First-principles data

crystal  symmetry  theory  mean interband ε2 from 800 to 2500 nm
Ba2In3Al4Sn  P-4m2  DFT (r2SCAN)  25
ScZrGe2  Amm2  DFT (r2SCAN)  25
PdCu3Au4  P4/mmm  DFT (r2SCAN)  22
VNi6Al  P4/mmm  DFT (r2SCAN)  60
BaCuBi2  P4/nmm  r2SCAN+rVV10  10
HfTi3C2S2  P3m1  DFT (r2SCAN)  36
Sc6Ge2BiSe3  C2/m  DFT (r2SCAN)  9.1
Sc4AuCSb  Cmcm  DFT (r2SCAN)  23
La2NiPdAs2  P-6m2  DFT (r2SCAN)  12
Sc8GeTe4Se3  R-3m  DFT (r2SCAN)  12
Pd5Sb  C2/m  DFT (r2SCAN)  48
Nb2WSi6  C222  DFT (r2SCAN)  17
Ag2BiSnSe4  R3m  DFT (r2SCAN)  9.5
Sc2TlP  R-3m  DFT (r2SCAN)  16
HfTi5C3  C2/m  DFT (r2SCAN)  21
ordered Ta1.5Nb0.5GaC  P3m1  DFT (r2SCAN)  24
HfCo2Si2  I4/mmm  DFT (r2SCAN)  28
Ca2Rh5GaP2  P4/mbm  DFT (r2SCAN)  28
Nb2RhTe4  C2/m  DFT (r2SCAN)  22
YPd4Au5  C2/m  DFT (r2SCAN)  38
ordered SrZn2Sn0.5Ge1.5  P-4m2  DFT (r2SCAN)  17
SrRh5P3  Cmcm  DFT (r2SCAN)  35
TaV2Al  P4/mmm  DFT (r2SCAN)  27
Ag4Sn2Se5  R-3m  r2SCAN+rVV10  13